Task: estimate the r2SCAN result for Se-doped wurtzite Zn0.67Mg0.33O (4.17% anion substitution) (σ = 0, Zn32Mg16O46Se2 SQS (one configuration), lowest path found for P reversal of 48 f.u., no constraint on the path) (remark: not checked against measurements).
Answer: ΔE_sw (switching barrier) 53.2 meV per formula unit